## bare Rh(111) surface, ordered monolayer of the phosphonic acid C11H25O4P (R-PO(OH)2 → RPO3H* + ½ H2, R = 11-hydroxyundecyl), Γ = 4.02 molecules nm⁻², 1/cell
BEEF-vdW on rev-vdW-DF2 geometries results
remark: not checked against measurements
per-molecule reaction energy ΔEr (from the uncoated surface and gaseous reactant, ΔEr < 0 favorable): -1.72 eV
WF of the uncoated surface: 5.37 eV

## bare tetragonal SrTiO3(001), SrO-ended, ordered monolayer of the amine C6H7N (R-NH2 → RNH2*, R = phenyl), Γ = 3.3 molecules nm⁻², 1/cell
optB88-vdW on rev-vdW-DF2 geometries results
remark: not checked against measurements
per-molecule reaction energy ΔEr (from the uncoated surface and gaseous reactant, ΔEr < 0 favorable): -1.27 eV

## bare Al(111) surface, ordered monolayer of the carboxylic acid C7HF5O2 (R-COOH → RCOO* + ½ H2, R = pentafluorophenyl), Γ = 2.9 molecules nm⁻², 1/cell
r²SCAN+rVV10 on rev-vdW-DF2 geometries results
remark: not checked against measurements; a thicker slab binds a little more weakly
per-molecule reaction energy ΔEr (from the uncoated surface and gaseous reactant, ΔEr < 0 favorable): -2.09 eV

## bare Ni(111), ordered monolayer of the thiol C11H24S (R-SH → RS* + ½ H2, R = undecyl), 3.85 molecules per nm², 1 per cell
rev-vdW-DF2 results
remark: not checked against measurements
per-molecule reaction energy ΔEr (from the uncoated surface and gaseous reactant, ΔEr < 0 favorable): -2.51 eV
SAM formation energy per area vs the unfunctionalized surface and gas-phase precursor (favorable when negative): -9.7 eV/nm²
WF of the uncoated surface: 5.37 eV